1. Bi₂Pd₅Ca (Immm): r2SCAN formation energy from the elements -0.4 eV per atom
2. Cs2AgCrCl6 (P-3m1): r2SCAN+U+rVV10 formation energy from the elements -1.7 eV per atom
3. V₅TiC₄ (C2/m): r2SCAN formation energy from the elements -0.6 eV per atom
4. SnLaSb₂ (P4/nmm): r2SCAN+rVV10 formation energy from the elements -0.7 eV per atom
5. TiNp₂Li₃S₆ (C2/m): r2SCAN formation energy from the elements -1.8 eV per atom
6. CsUVO6 (P21/c): r2SCAN formation energy from the elements -2.9 eV per atom
7. TaRh2Pd (P4/mmm): r2SCAN formation energy from the elements -0.6 eV per atom
8. Os₂Sr₆ON₆ (R3̄): r2SCAN formation energy from the elements -1.0 eV per atom
9. C₆H₁₈Mn₂O₁₆ (P1̄): r2SCAN+U+rVV10 formation energy from the elements -1.1 eV per atom
10. BiAu₂Pd (Pmmn): r2SCAN formation energy from the elements -0.1 eV per atom
11. PuLuSe₂ (R3̄m): r2SCAN formation energy from the elements -1.9 eV per atom
12. Zn₃Pt₂Sr (P6/mmm): r2SCAN formation energy from the elements -0.7 eV per atom
13. Cu₂YCsSb₂ (P3̄m1): r2SCAN+rVV10 formation energy from the elements -0.7 eV per atom
14. Pd₈Ti₂Sb (C2/m): r2SCAN formation energy from the elements -0.5 eV per atom
15. Co₂KRbBr₆ (C2/c): r2SCAN+U+rVV10 formation energy from the elements -1.2 eV per atom
16. Ca3ZnSc3S8 (R-3m): r2SCAN formation energy from the elements -2.1 eV per atom
17. AgPtY₂ (P2₁/m): r2SCAN formation energy from the elements -0.9 eV per atom
18. LaPdZn2Ga (Imm2): r2SCAN formation energy from the elements -0.6 eV per atom
19. TiAgRbBr₆ (P312): r2SCAN+rVV10 formation energy from the elements -1.2 eV per atom
20. RhFeF (P2/m): r2SCAN formation energy from the elements -0.9 eV per atom
21. ScVCu4Al2 (P4/mmm): r2SCAN formation energy from the elements -0.3 eV per atom
22. CaMg4Cu (Pmma): r2SCAN formation energy from the elements -0.1 eV per atom
23. Zn₂LaBaGe₂ (P3̄m1): r2SCAN formation energy from the elements -0.7 eV per atom
24. Ni₈LaCa₃ (R3m): r2SCAN formation energy from the elements -0.2 eV per atom